First-principles data

Calculations on Zr substituting for La (next to 3 Rh) in intermetallic La8Rh3Co [No. 166] (1 of 16 replaced) with PBEsol yield a near-Fermi-level density of states (DOS, window half-width ≈ 0.4 eV) of 1.005 states/eV per atom.